Computed values

Compound	Case	Method	Remark	Surface energy [J/m²]
marcasite-type RuP2(100) slab	12.8 Å slab	PBE+D2	doubtful: it includes the strain energy of another functional's geometry	2.90